Calculated properties

With DFT-PBEsol, we obtain for cubic YPt in Pm3̄m, #221 a V/N of 20.5 Å^3/atom. With DFT-HSE06, we obtain for tetragonal BSi₂As in I4̄2d, #122 (at 1.5 GPa) a relative volume change of -1.251 %. With DFT-HSE06, we obtain for RbKIn2PbSn in Imm2 a calculated bandgap energy of 0.00 eV. Calculations on Zn4Si3GeN8 in P1 (at 6 GPa) with optB86b-vdW yield a calculated bandgap energy of 3.35 eV.